{"compound": "Nb3Pt(100) on SrO(100)", "method": "r2SCAN+rVV10", "shortest distance across the interface [Å]": 2.06, "interface dipole potential step ΔV [eV]": 2.65}